Calculated properties

1. an isolated pair of neutral Ni and Rh atoms, lowest electronic state found: scalar-relativistic r²SCAN energy gap between the two lowest electronic configurations found at 1 Å 0.20 eV, energy gap between the two lowest electronic configurations found at 1.1 Å 0.08 eV, energy gap between the two lowest electronic configurations found at 1.2 Å 0.01 eV, energy gap between the two lowest electronic configurations found at 1.3 Å 0.10 eV, energy gap between the two lowest electronic configurations found at 1.4 Å 0.06 eV, energy gap between the two lowest electronic configurations found at 1.5 Å 0.15 eV
2. alpha-alumina, defect pair of a carbon substitutional on aluminum and an oxygen monovacancy (C_Al–V_O), charge 0, spin 1/2, about C1 symmetry, nucleus: O with 1 C at 1.47 Å and 3 Al at 1.94 to 2.13 Å, 1.47 Å from the atom with the most spin: HSE06 (remark: this charge is never the stable one) ¹⁷O A_iso -9.46 MHz, anisotropic ¹⁷O hyperfine coupling constant b (A∥ = a + 2b) -8.10 MHz, ¹⁷O quadrupolar coupling constant CQ -8.73 MHz, nuclear quadrupole coupling asymmetry η 0.24, spin-up minus spin-down electron count in the atom's Voronoi cell 0.042 electrons, PAW-sphere s spin population of the atom 0.001 electrons
3. isolated neutral O–O atom pair, pair energy minus the sum of the isolated-atom energies, lowest state found: scalar-relativistic CCSD(T) (remark: not checked against measurements; the basis may hold a barely bound electron too tightly) interaction energy at a separation of 0.7 Å 37.28 eV
4. Re3N (P-6m2): PBEsol (remark: not checked against measurements) electron-phonon coupling strength λ 0.454, a-axis transport EPC constant 0.490, λtr,c 0.483, ω_log 24.8 meV
5. wurtzite Al0.67Sc0.33N with Mg on 2.08% of the cation sites and O on 2.08% of the anion sites, stress-free, one quasi-random Al31Sc16MgN47O cell: LDA static dielectric tensor component ε11 = ε22 at constant strain (3 ∥ c) 9.75, static relative permittivity εr along c at constant strain 14.01
6. Zn-doped wurtzite BeO with Zn on 33.3% of cation sites, σ = 0, single SQS configuration, Be32Zn16O48: r2SCAN (remark: not checked against measurements) a-axis lattice constant 2.873 Å, c-axis lattice parameter 4.658 Å
7. gas-phase dissociative electron attachment e⁻ + SbHMe → SbH⁻ + CH3: B2GP-PLYP-D3(BJ)//ωB97X-D3(BJ) (remark: not checked against measurements) thermochemical onset at 0 K 0.98 eV
8. the reaction Ni(iPr-amd)2* → Ni(CH3CH(CH2)NC(CH3)NCH(CH3)CH3)(iPr-amd)* + H* on Al/Ni-terminated NiAl(110) precovered with 7.3 CH3 per nm², 1.64 nm² cell, iPr-amd: N,N'-diisopropylacetamidinate: optB88-vdW//rev-vdW-DF2 (remark: the same calculation in rev-vdW-DF2 missed its lab check on clean surfaces' barriers; the clean surface was searched harder than the layer; it binds differently on the clean surface) transition-state destabilisation relative to the clean surface, both energies referenced to the gas (positive = less stable) 1.74 eV
9. gaseous SbI⁻, doublet, anion of: antimony monoiodide: ωB97X-D3(BJ) ZPE correction 0.011 eV, ωe 184 1/cm
10. m-hafnium oxide, carbon substitutional on hafnium (C_Hf), 1E20 defects/cm3 of charge -4, C shifted off its lattice site (interstitial-like, adjacent vacancy), no phonon scattering by carriers, direction-averaged: r²SCAN + T-matrix and Boltzmann transport (remark: this method missed its lab check on dopants that give free carriers; the defect's scattering is probably a little low; the host's anharmonic force constants fit less well than usual) decrease in the lattice contribution to the thermal conductivity at 300 K 35 %, excess thermal resistivity at 300 K 41 m K/kW
11. C6H4N3⁻ binding to [Ga(H2O)6]³⁺ in water (giving [Ga(C6H5N3)(OH)(H2O)4]²⁺ + H2O), ligand, in any protonation state: benzotriazole: r²SCAN-D4/SMD//B3LYP-D4 with 12 explicit outer waters (remark: the same calculation in ωB97M-V/SMD missed its lab check; the method's mean absolute error on like measurements is 1.9 log units) log10 of the complex formation constant at 25 °C 5.0
12. Mo(110), with half a layer of O in threefold hollows (2×1), C atom (in CH3; bonded to 3 H, and to 3 Mo of the surface) of reacted InMe3 (split into CH3In (on Mo) and 2 × CH3 (on Mo)), coverage 0.89 per nm²: r²SCAN ΔSCF on r²SCAN+rVV10 geometries (remark: not checked against measurements; other products may be lower) C 1s XPS chemical shift vs. gas-phase In(CH3)3 (C bonded to 3 H and In) after adding the surface's pre-adsorption work function -0.29 eV, initial-state part of the C 1s shift (relative to C bonded to 3 H and In in gaseous InMe3, after adding the adsorbate-free surface's work function) 2.38 eV, final-state (screening) part of the C 1s shift (relative to C bonded to 3 H and In in gaseous InMe3, after adding the adsorbate-free surface's work function) -2.67 eV
13. otherwise uncovered (001) face of silicon in its 2×1 reconstruction, band of the wag of SiH2 bonded to Ge and Si (one mode per cell) at the reacting site before the step SiH2* → SiH* + H* (bridging neighbouring atoms of two dimers in one row (Si and Ge)), lateral cell size 2.4 nm²: r²SCAN+rVV10 (remark: not checked against measurements; this method's intensities are noisy on Si and Ge, and weak ones by twofold or more) IIR per cell (E ⊥ surface) 0.4 km/mol
14. TS2 for Si–Ge bond cleavage in SiH2(OH)-GeH3 (SiGe cluster model) by aqueous OH⁻, 3 further explicit waters, etchant at 1 mol/L, associative path; at this point: Si-Ge breaks: B3LYP-D4/C-PCM internuclear distance of the scissile Si–Ge bond to the leaving group 2.936 Å, magnitude of the unstable-mode frequency 61 1/cm
15. gas-phase reaction Hf(CH3O)3Cp + SiF(OH)(OSiH3)2 → Hf(OSiF(OSiH3)2)(CH3O)3 + CpH, second reactant: a molecular model of a silanol beside a fluoride; surface modeled: silica: PW6B95-D3(BJ)//ωB97X-D3(BJ) (remark: not checked against measurements) ΔHr(T = 298 K) -23.6 kJ/mol
16. Cu(111) with an adatom, reaction Cu* + HCl(g) + pyridine(g) → CuCl(py)(g) + 0.5 H2(g) (py = pyridine) at the added Cu atom (originally bonded to 3 Cu), 1.37 nm² cell: r²SCAN+rVV10 (remark: not checked against measurements) net reaction energy per atom removed -0.79 eV